* Cs3Na2GeP3 (P-62m), temperature: 300: Boltzmann equation in PET-MAD, on a structure that the potential relaxed and DFT didn't relative coherence contribution to the lattice thermal conductivity at 300 K (BTE, machine-learned potential) 7 %, Γ_4ph/Γ_total of heat-carrying modes (300 K, BTE, ML potential) 14 %, Λ at κ_cum/κ_L = 0.5 (MLP-based phonon BTE, 300 K) 32.3 nm